Compound  Symmetry  Functional  Lowest optical phonon at the zone centre (negative if imaginary) [cm⁻¹]
ordered Sn0.25Si0.75  #115  DFT-PBEsol  88.91